gaseous TaCl2Br, name: bromodichlorotantalum by r²SCAN-D4//ωB97X-D3(BJ) (remark: the singlet is spin-contaminated, so the true gap may differ much; a ground state's spin is unsure) -> singlet–triplet electronic energy gap (E<sub>S</sub> − E<sub>T</sub>) 0.01 eV
gas-phase reaction RuHF4 → RuF3 + HF by ωB97M(2)//PBE0-D3(BJ) (remark: not checked against measurements) -> ΔrH(298 K) -11.6 kJ/mol
amorphous HfO<sub>2</sub> with 6.7×10¹⁴ OH/cm², bis(cyclopentadienyl)dimethylhafnium adsorbed on a full inhibitor layer of aniline (bound by aniline + OH* → C6H6N* + H2O; 4.2 per nm²), less one molecule per cell,, cell footprint 1.19 nm², gas pressure set to 10 Pa by transition-state theory on optB88-vdW//r²SCAN+rVV10 (remark: not checked against measurements; one patch of a glass that a learned potential made; with estimated vibrations) -> log10 of the equilibrium fractional coverage by the intact molecule at 250 °C, ignoring reactions -5.5
layered hexagonal (held flat) AlN with Sc on 41.7% of the cation sites, clamped to the wurtzite phase's (0001) plane at -2% biaxial strain, one quasi-random Al28Sc20N48 cell by HSE06 on r²SCAN+rVV10 geometries (remark: this method missed its lab check) -> theoretical energy band gap (counting any defect levels) 2.3 eV
the gas-phase reaction Sb(SiMe3)3 + NH3 → Sb(SiMe3)2(NH2) + SiHMe3 by transition-state theory on PBE0-D3(BJ) (remark: not checked against measurements; the barrier from the reactants' complex may be much higher) -> base-10 logarithm of the per-molecule reaction rate in s⁻¹ at 200 °C and p(co-reactant) = 100 Pa -22.0, base-10 logarithm of the per-molecule reaction rate in s⁻¹ at 300 °C and p(co-reactant) = 100 Pa -17.6, base-10 logarithm of the per-molecule reaction rate in s⁻¹ at 400 °C and p(co-reactant) = 100 Pa -14.6
breakdown of CH2CNC already adsorbed on ruthenium (0001) into CH2C* and CN* by rev-vdW-DF2 (remark: this method missed its lab check) -> E<sub>a</sub> from the adsorbed reactant 0.45 eV
Hf(HBr)(NH)Br on the Hf/N-terminated (100) surface of HfN by RPBE//rev-vdW-DF2 (remark: the same calculation in rev-vdW-DF2 missed its lab check; the program warned about an electronic state) -> E<sub>f</sub> (vs. Hf(s), HBr(g), NH<sub>3</sub>(g), H<sub>2</sub>(g)) -2.58 eV
amorphous InGaZnO4 of low density (4.75 g/cm³), In atom (with a share of the trapped electrons; neighbours O at 2.21, 2.24 and 2.26 Å; nearest metal Zn at 2.76 Å; 3.15 Å from the defect) at interstitial H (charge -1; as a hydroxyl; nearest metals In at 2.6 Å, Zn at 2.7 Å, In at 2.7 Å, Ga at 3.0 Å and Ga at 3.1 Å) by HSE06 ΔSCF on r²SCAN geometries (remark: not checked against measurements; a learned potential made the glass; metals trap two of the electrons, and in HSE06 such forms are almost never as stable as charge +1; without the cell's charged background, about 0.2 eV higher per unit of positive charge) -> ΔBE(In 3d) relative to the In mean in the defect-free film -0.02 eV
bare copper(111) versus amorphous SiO<sub>2</sub>, OH coverage 4.1 nm⁻², initial uptake of tetrakis(tert-butoxo)hafnium after the inhibitor butylphosphonic acid (100 Pa; a full layer wherever it stays), under 10 Pa of precursor by transition-state theory on r²SCAN+rVV10 (no better than guessing on published processes) (remark: this method missed its lab check on sticking probabilities; first steps on ideal surfaces, not a film's selectivity; one patch of a glass that a learned potential made; the slab has a lower form; this approach missed its lab check on selectivity; uptake on Cu(111) is rough; uptake on SiO2 is rough) -> lg of the substrate-to-substrate uptake rate ratio, Cu(111) divided by SiO<sub>2</sub>, T = 150 °C -37.5, lg of the substrate-to-substrate uptake rate ratio, Cu(111) divided by SiO<sub>2</sub>, T = 250 °C -29.8, lg of the substrate-to-substrate uptake rate ratio, Cu(111) divided by SiO<sub>2</sub>, T = 350 °C -24.5
low-cristobalite SiO<sub>2</sub>(101) with 4.9 F per nm², ligand transfer F* + SiCl(CH3)3 → Cl* + SiF(CH3)3, which hands Cl to a top Si atom (originally bonded to 3 O and 1 F), 1.63 nm² supercell by r²SCAN+rVV10 -> QTAIM charge of the reacting F atom in the transition state -0.90 e, QTAIM charge of the reacting Cl atom in the transition state -0.73 e
3-layer stack of WSi2N4 in AbBcBbA CaAbAaC AbBcBbA stacking, site order: bottom to top, uppercase = anion by rev-vdW-DF2 with spin-orbit coupling (remark: not checked against measurements) -> VB edge position at Γ relative to E<sub>vac</sub> on the upper side -5.200 eV, layer-resolved VBM weight (layer 1, numbered bottom to top) 6 %, layer-resolved VBM weight (layer 2, numbered bottom to top) 88 %, layer-resolved VBM weight (layer 3, numbered bottom to top) 6 %, K-point conduction-band minimum (CBM) measured from the upper-surface vacuum level -3.319 eV, layer-projected weight of the conduction band minimum (CBM) on layer 1 from the bottom 50 %
F/Si(100) at a coverage of 10.2 nm⁻² (substrate initially bare with p(2×2) buckled dimers), recoil ejection of F from the surface, outward normal impulse on an outermost fluorine atom bound to 1 surface silicon atom, recoil energy 6.874 eV, one trajectory in a 1.18 nm² simulation cell at 0 K by r²SCAN molecular dynamics -> potential energy gain after 6.77 fs 1.72 eV, potential energy gain after 15.04 fs 3.50 eV, potential energy gain after 25.81 fs 4.75 eV, potential energy gain after 37.34 fs 5.48 eV, potential energy gain after 54.46 fs 5.87 eV
4H-carborundum in P6<sub>3</sub>mc, no. 186, point defect Mn<sub>Si</sub>, hexagonal Si site, spin moment 4 μB in charge state -1 and 5 μB in charge state -2 by HISS (remark: such barriers missed their lab check, and real ones can be far lower) -> classical thermal barrier for electron capture from the 1D configuration-coordinate model, starting charge state -1 0.70 eV, Marcus barrier for electron capture in charge state -1 0.83 eV, hole capture barrier from Marcus theory (initial charge state -2) 2.34 eV
gas-phase dissociative ionization e⁻ + SnMe2Et → SnMe2 + C2H5⁺ + 2 e⁻ by B2GP-PLYP-D3(BJ)//ωB97X-D3(BJ) (remark: not checked against measurements) -> minimum energy thermochemically required for the reaction at 0 K 9.51 eV
gas-phase dissociative electron attachment e⁻ + P(vinyl) → P⁻ + C2H3 by ωB97M-V//ωB97X-D3(BJ) (remark: not checked against measurements) -> minimum energy thermochemically required for the reaction at 0 K 2.98 eV
the reaction HCHO* → CH2* + O* on Al-terminated θ-CuAl2(001) by rev-vdW-DF2 (remark: not checked against measurements) -> energy of reaction with all species adsorbed separately -1.66 eV
Cu with native oxide, represented by Cu<sub>2</sub>O(100) bearing 5.6 bridging OH/nm², compared to a-HfO<sub>2</sub> bearing 6.7 OH/nm², initial uptake of tetrakis(dimethylamido)hafnium after the inhibitor butylphosphonic acid (100 Pa; a layer with a one-molecule gap in each cell wherever it stays), under 10 Pa of precursor by transition-state theory on rev-vdW-DF2//r²SCAN+rVV10 (no better than guessing on published processes) (remark: this method missed its lab check on sticking probabilities; first steps on ideal surfaces, not a film's selectivity; one patch of a glass that a learned potential made; the limits are for a further step that takes 1 s or no time; this approach missed its lab check on selectivity; uptake on HfO2 may be too high; uptake on oxidised Cu is rough) -> lower bound on log10 of the oxidized Cu:HfO<sub>2</sub> uptake-rate ratio at 150 °C -32.7, lower bound on log10 of the oxidized Cu:HfO<sub>2</sub> uptake-rate ratio at 250 °C -28.1, lower bound on log10 of the oxidized Cu:HfO<sub>2</sub> uptake-rate ratio at 350 °C -23.9, upper limit of log10 of the uptake rate on oxidised Cu over that on HfO<sub>2</sub> at 150 °C -29.8, upper limit of log10 of the uptake rate on oxidised Cu over that on HfO<sub>2</sub> at 250 °C -23.9, upper limit of log10 of the uptake rate on oxidised Cu over that on HfO<sub>2</sub> at 350 °C -19.8
clean MgO(100), reaction Mg* + H(Me2amd)(g) → Mg(Me2amd)* + H* (on O) (Me2amd = N,N'-dimethylacetamidinate) at a top Mg atom (originally bonded to 5 O), 1.41 nm² supercell by r²SCAN+rVV10 (remark: not checked against measurements; a state may be metastable) -> energy of reaction for ligand uptake -0.93 eV
the reaction CH3C(CH2)(CH3)NH2* → CH3C(CH2)2NH2* + H* on Mo/N-terminated β-Mo2N(001) by harmonic transition-state theory on rev-vdW-DF2 (remark: this method missed its lab check on barriers) -> log₁₀ of the forward rate constant k<sub>f</sub> (s⁻¹) at 200 °C 7.8, log₁₀ of the forward rate constant k<sub>f</sub> (s⁻¹) at 300 °C 8.6, log₁₀ of the forward rate constant k<sub>f</sub> (s⁻¹) at 400 °C 9.2, log10 of the reverse reaction rate per site in s⁻¹ at unit coverages and 300 °C 4.2
(2×2)-O_fcc/Ir(111) at θ_O = 0.25, surface Ir atom (bonded to O and 9 Ir, and to In of the adsorbate; 1.2 Å below the adsorbate-free surface's top heavy atom; one of 3 alike) beside intact adsorbed InMe3, adsorption density 0.98 nm⁻² by r²SCAN+rVV10 (remark: at best metastable, as a reacted form is lower) -> Ir-O bond distance 2.04 Å, minimum bond distance r<sub>min</sub>(Ir–Ir) 2.59 Å, largest bond length d(Ir–Ir) 2.84 Å, Ir–In(ads) bond length 3.17 Å
cleavage of the SiH–SiH<sub>3</sub> bond in gas-phase SiH<sub>3</sub>SiH by ωB97M-V//ωB97X-D3(BJ) (remark: not checked against measurements) -> 0 K bond dissociation energy 2.68 eV
ZB indium monophosphide, vacancy-mediated Sn diffusion on the In sublattice, path: the lowest for long-range travel, charge -2 by r2SCAN meta-GGA (remark: this method missed its lab check) -> activation volume for migration (positive when the barrier increases with pressure) 2.2 Å³, rate of change of the diffusion barrier with equibiaxial tensile strain in the (001) plane, lowest value over orientations -55 meV/%, biaxial strain sensitivity of the activation energy for migration, (001) plane, tension positive, signed maximum over orientations 85 meV/%, lower limit over orientations of the slope of hopping barrier versus tensile strain, uniaxial loading along [110] -33 meV/%, largest (most positive) strain coefficient of the migration energy among orientations, under uniaxial tension along [110] 54 meV/%
gas-phase dissociative ionization e⁻ + NiH(dmap) → NiH + dmap⁺ (rearranged) + 2 e⁻, dmap: 1-dimethylamino-2-propoxo by PBE0-D3(BJ)//ωB97X-D3(BJ) (remark: not checked against measurements) -> minimum energy thermochemically required for the reaction at 0 K 8.51 eV
m-zirconium(IV) oxide, nearest-neighbor C<sub>O</sub>–N<sub>O</sub> pair, global-minimum configuration found for each charge state by r2SCAN meta-GGA (remark: not checked against measurements) -> Ω<sub>rel</sub> for q = +3 with E<sub>F</sub> at the valence-band maximum 3.0 Å³, Ω<sub>rel</sub> for q = +3 with E<sub>F</sub> at the conduction-band minimum 3.3 Å³, gradient of formation energy against tensile biaxial strain, (001) plane, charge +3, p-type limit (E<sub>F</sub> at VBM) -63 meV/%, dE_f/dε (uniaxial stress ∥ [100], tensile ε > 0, q = +3, E<sub>F</sub> = E<sub>VBM</sub>) 47 meV/%